Calculated properties

delta-YH$_{2}$ [Fm$\bar{3}$m], relaxed using the r2SCAN functional | LAK | ρλ at constant λ 15.1 ×10⁻¹⁶ Ω m²
alpha-As$_{2}$Se$_{3}$, Mo$_{As}$ center, 4e position, CN = 3 (Se), average neighbour distance 2.43 Å | r2SCAN+rVV10 | minimum Mo–Se interatomic distance in charge state -1 2.51 Å | distance of the Mo atom from the lattice site, charge -1 0.70 Å | minimum Mo–As interatomic distance in charge state -2 2.42 Å | distance of the Mo atom from the lattice site, charge -2 0.60 Å